Calculated properties

Formula & Symmetry & Method & Result \\
\hline
YHfPd$_2$ & #123 & r²SCAN & mean Bader atomic volume of yttrium 16.3 Å3; mean Bader atomic volume of hafnium 13.7 Å3; mean Bader atomic volume of palladium 24.9 Å3 \\
Na$_2$LiInI$_6$ & #146 & r2SCAN+rVV10 & mean Bader atomic volume of sodium 9.7 Å3; mean Bader atomic volume of lithium 4.3 Å3; mean Bader atomic volume of indium 17.8 Å3; mean Bader atomic volume of iodine 51.6 Å3 \\
Ti$_5$Nb$_2$Pd & #139 & r²SCAN & mean Bader atomic volume of titanium 12.9 Å3; mean Bader atomic volume of niobium 22.5 Å3; mean Bader atomic volume of palladium 24.4 Å3 \\
Cs$_3$Cr$_2$H$_9$ & #194 & r²SCAN & mean Bader atomic volume of cesium 39.8 Å3; mean Bader atomic volume of chromium 11.4 Å3; mean Bader atomic volume of hydrogen 12.6 Å3 \\